Calculated properties

When gaseous CaBr (name: calcium monobromide) is calculated with binary-encounter-Bethe (BEB) theory on Hartree-Fock orbitals with an ωB97M-V threshold (remark: not checked against measurements), the peak total electron-impact ionisation cross-section is 9.53 Å² and the incident electron energy at maximum ionization cross section is 42 eV.

When the CoH(PF2)(PF3)2* fragmentation step giving CoH(PF3)2* + PF2* on a CoAl(110) slab with an Al/Co mixed termination is calculated with optB88-vdW//rev-vdW-DF2 (remark: the same calculation in rev-vdW-DF2 missed its lab check; the program warned about an electronic state), the activation energy (E_a) relative to the adsorbed reactant state is 0.68 eV.